1. HfSnS4 (C2/c), nanosheet, number of layers: 2: WC mh* (harmonic average over directions) 0.407 m_e
2. MgS2C2O6F6 (R-3): rVV10 (remark: doubtful) mh* (harmonic average over directions) 7.070 m_e
3. Mg2Cd2Zn2Se5S (C2): LDA mh* (harmonic average over directions) 0.324 m_e, ΔE_mix vs. Imm2 MgCdZnS3 and Imm2 MgCdZnSe3 0.252 meV/atom
4. GaAlSe3 (Cc): r²SCAN (remark: doubtful) mh* (harmonic average over directions) 0.573 m_e
5. Sn2SSe3 (Pmn21): r²SCAN+rVV10 mh* (harmonic average over directions) 0.490 m_e
6. In6AlGaPtO8 (F-43m): HISS+SOC (remark: doubtful) mh* (harmonic average over directions) 1.617 m_e
7. Al4AsSb3 (P3m1): EV93 mh* (harmonic average over directions) 0.257 m_e
8. In2Al2Se3Te (Pm): AK13 mh* (harmonic average over directions) 0.608 m_e
9. Al3GaC3 (Pm): PBEsol (remark: doubtful: it relaxed to a cell whose proportions differ from the given one's by over 8%) mh* (harmonic average over directions) 0.620 m_e, median optical transition energy E_med 5.373 eV, ΔE_mix vs. R-3m Al4C3 and R-3m Ga4C3 5.402 meV/atom
10. ScIn2AlGaN5 (Cm): MS1 (remark: doubtful) mh* (harmonic average over directions) 0.604 m_e
11. GaSF (Pnnm), sheet, 2 layers: r²SCAN (remark: doubtful) mh* (harmonic average over directions) 3.157 m_e
12. La2GeI2 (P-3m1), nanosheet, 1L: r²SCAN+D3(BJ) (remark: doubtful) mh* (harmonic average over directions) 0.433 m_e
13. Sc2In2TeSe3 (R3m): r²SCAN mh* (harmonic average over directions) 0.495 m_e, ΔE_mix vs. R3m ScInTe2 and R3m ScInSe2 -2.165 meV/atom
14. TiVCoAl (F-43m): r²SCAN+rVV10 mh* (harmonic average over directions) 0.624 m_e, largest atomic spin magnetic moment 2.375 μ_B
15. KSnFI2 (P2_1/m): r²SCAN+rVV10 mh* (harmonic average over directions) 1.052 m_e
16. Sc4SbAs3O12 (R3m): HSE06 (remark: doubtful) mh* (harmonic average over directions) 2.869 m_e
17. TiSnPtSe6 (P312), nanosheet, number of layers: 2: r²SCAN+rVV10 mh* (harmonic average over directions) 0.295 m_e
18. IrSnSe (P21/c): optB86b-vdW mh* (harmonic average over directions) 0.331 m_e
19. Pd2GeO6 (C2/m), nanosheet, number of layers: 3: rVV10 mh* (harmonic average over directions) 2.118 m_e
20. Y4N2S2Se (C2/m): PBEsol mh* (harmonic average over directions) 0.614 m_e, Voigt–Reuss–Hill shear modulus 44.67 GPa, polycrystalline Young's modulus (Hill) 113.3 GPa, Poisson's ratio (Voigt–Reuss–Hill average) 0.268, longitudinal acoustic velocity (polycrystalline average) 5.542 km s⁻¹
21. Ca2CdO3 (Immm): OFR2 (remark: doubtful) mh* (harmonic average over directions) 1.173 m_e
22. CdAt2 (R-3m), sheet, 2 layers: r²SCAN+rVV10 mh* (harmonic average over directions) 0.480 m_e
23. Sn2PtSe6 (R-3), nanosheet, 1L: HSE06 (remark: doubtful) mh* (harmonic average over directions) 0.641 m_e
24. Sr3CoC3P2N (Pm): PBEsol mh* (harmonic average over directions) 0.678 m_e, ΔE_mix vs. P63/m Sr3CoC3N3 and P63/m Sr3CoC3P3 10.32 meV/atom